Crystal & Space group & Method & Calculated minimum vertical band gap in the presence of SOC [eV] \\
\hline
Rb4Au2BiP & Amm2 & r²SCAN+rVV10 & 1.15 \\
BaAcAgS3 & No. 63 & r²SCAN+rVV10 & 2.57 \\
Tl2AgNbS4 & No. 70 & r²SCAN+rVV10 & 2.02 \\
K2Pb(BO3)2 & No. 166 & r2SCAN meta-GGA & 0.96 \\
Y3Ga5HfO14 & P321 & r2SCAN meta-GGA & 4.46 \\
Ra2PaP3 & C2/m & r²SCAN+rVV10 & 0.83 \\
Hg3(PO4)Cl & No. 198 & r2SCAN meta-GGA & 2.93 \\
Ba2LaAlTe5 & Cmc21 & r²SCAN+rVV10 & 1.13 \\
CsCuIF & No. 156 & r²SCAN+rVV10 & 1.76 \\
Na3PoF & Pm-3m & r2SCAN meta-GGA & 1.79 \\
LiBaBiSe3 & No. 11 & r²SCAN+rVV10 & 1.23 \\
Rb2TlGe2Cl7 & C2/m & r²SCAN+rVV10 & 1.75 \\
BaSr4U3O14 & No. 64 & r2SCAN meta-GGA & 1.93 \\
Rb2Tl2Se2S & No. 12 & r²SCAN+rVV10 & 0.44 \\
K4SnTe2Se2 & Pnma & r²SCAN+rVV10 & 1.84 \\
CaSn(SO4)2 & No. 164 & r2SCAN meta-GGA & 3.93 \\